DFT results

Compound & Space group & Case & Method & Remark & Result \\
\hline
MgAu2PbSn2 & No. 160 & substitutional cadmium on the lead site (Cd_{Pb}), sublattice concentration 1/4 & GGA-PBE & - & density of states within about 0.4 eV of the Fermi energy 0.386 states/eV per atom \\
Zr2TiNbN4 & No. 12 & (010) face, 7.9 Å thick layer & GGA-PBE & - & ⟨dNN⟩ 2.098 Å; height difference between the highest and lowest nuclei in the film 6.218 Å; minimum nearest-neighbour distance 1.980 Å \\
VRe2TaO8 & Cmmm & neutral V-on-Re antisite, 24-atom cell, from the pure elements & GGA-PBE & doubtful & formation energy E_f -3.1 eV \\
AlGa2P3 & No. 36 & (100) face, 11.6 Å thick layer & rSCAN & - & E_vac − E_CBM 3.9 eV \\
ordered MoS1.25Se0.25Te0.5 & No. 8 & - & GLLB-SC & - & calculated Eg (direct) 1.425 eV \\
HfTaNb2N4 & No. 156 & - & RPBE & - & density of states within about 0.4 eV of the Fermi energy 0.239 states/eV per atom \\
L12 NiPt3 & Pm-3m & Zn substituting for Pt, 8.33% Zn & GGA-PBEsol & - & a 3.814 Å; mean distance between the dopant and its 12 nearest neighbours 2.684 Å; relative change in mean atomic volume -0.880 % \\
W2MoS3Se3 & No. 8 & isolated sheet, 2-layer-thick film & PBE+D3(BJ) & doubtful & ionisation energy 5.3 eV \\
Ga3PAsSb & P3m1 & (11-20) surface, 4.1 Å film & GGA-PBE & - & calculated band gap Eg 1.5 eV \\
HfVSe4 & No. 10 & isolated sheet, 1L nanosheet & PBE+D3(BJ) & - & ⟨dNN⟩ 2.559 Å; distance between the outermost atomic planes 3.253 Å; a 3.535 Å; b lattice parameter 6.143 Å \\
TiVO4 & No. 113 & (100) face, 6.8 Å thick layer & r²SCAN & - & largest single-site spin moment (m_max) 1.243 μ_B \\
Ta2NbWMo2 & Cmm2 & (010) surface, 6.9 Å film & r2SCAN+D3(BJ) & - & density of states within about 0.2 eV of the Fermi energy 0.914 states/eV per atom \\
GaAl2PAs2 & Imm2 & - & revPBE+D3(BJ) & - & calculated Eg (direct) 1.900 eV \\
CoSnO3 & R32 & - & GGA-PBE & doubtful: it includes the strain energy of another functional's geometry & heat of formation -1.1 eV/atom \\
ordered Sn0.5Ge0.5BrI & No. 10 & substitutional bismuth on the tin site (Bi_{Sn}), sublattice concentration 1/4 & vdW-DF-C09 & doubtful: it includes the strain energy of another functional's geometry & substitution energy E_sub 1.4 eV \\
Cd12Se9TeS2 & No. 8 & - & GGA-PBE & - & average bond length from Te to its 4 closest atoms 2.838 Å; average bond length from S to its 4 closest atoms 2.587 Å \\